Computed values

Compound; System; Method; Remark; Result
amorphous In-Ga-Zn-O (In:Ga:Zn = 1:1:4); Zn atom (bonded to 4 O at 1.93 to 2.01 Å) (the higher in coupling of 2 such), quenched structure 1, no defects; r2SCAN; "such values missed their lab check; a learned potential made the glass"; "⁶⁷Zn quadrupole coupling constant (C_Q) 16.6 MHz; EFG asymmetry parameter η 0.85"
non-crystalline InGaZnO₄ formed by cooling at 3 kelvin per picosecond; "O atom (bonded to 3 Ga; 3.38 Å from the defect) at interstitial H (charge -1; as H on metal; nearest metals Ga at 1.6 Å, Zn at 2.0 Å, Zn at 2.4 Å, Ga at 3.1 Å and Zn at 3.1 Å)"; LAK on r2SCAN geometries; "such values missed their lab check; a learned potential made the glass; usually not the lowest form at this charge"; ¹⁷O C_Q 5.26 MHz
the gas-phase dissociation B(SMe)3⁻ → B(SMe)2⁻ + SMe; -; ωB97M-V//ωB97X-D3(BJ); "not checked against measurements; the ion is at best metastable"; ΔE_diss(0 K) 2.88 eV
GaN, layered hexagonal, buckling suppressed by constraint, Y dopant on 16.7% of cation sites; epitaxially strained to the (0001) plane of the wurtzite phase at +2% biaxial strain, single Ga₄₀Y₈N₄₈ SQS; HSE06 on r2SCAN+rVV10 geometries; not checked against measurements; "valence band maximum relative to that of the wurtzite film, aligned at the anions 0.45 eV; energy of the lowest unoccupied state measured from the wurtzite film's, with the anions as the common reference 0.16 eV"
the gas-phase dissociation V(O)Me → VO + CH3; -; r2SCAN-D4//ωB97X-D3(BJ); not checked against measurements; ΔE_diss(0 K) 2.19 eV
Nb on Hf's site in free-standing monolayer 1T-HfS2; -; rev-vdW-DF2; not checked against measurements; formation energy when neutral (from bcc Nb and hcp Hf) 2.29 eV
gas-phase reaction WCl(NMe2)5 → WCl(NMe2)4 + NMe2; -; PBE0-D3(BJ); -; "W-N bond distance to the departing ligand in the reactant complex 2.006 Å; summed Wiberg-Mayer bond order to the departing ligand 0.92; reciprocal of the compliance constant of the bond that breaks 294 N/m; q_Bader(LG), reactant (LG = leaving group) -0.40 e; vertical bond dissociation energy, electronic energy only 311 kJ/mol"
bare C54-TiSi2(001); O atom (bonded to H and C, and to Ti of the surface) of intact adsorbed acetic acid, coverage 0.64 per nm²; r2SCAN ΔSCF on r2SCAN+rVV10 geometries; "not checked against measurements; the thin slab distorts; the surface is metastable, as it has a lower form"; "oxygen 1s binding energy plus the work function of the adsorbate-free surface, relative to the 1s binding energy of oxygen bonded to hydrogen and carbon in AcOH vapor -2.47 eV; initial-state part of the O 1s shift (relative to O bonded to H and C in gaseous AcOH, after adding the adsorbate-free surface's work function) 0.56 eV; final-state (screening) part of the O 1s shift (relative to O bonded to H and C in gaseous AcOH, after adding the adsorbate-free surface's work function) -3.03 eV"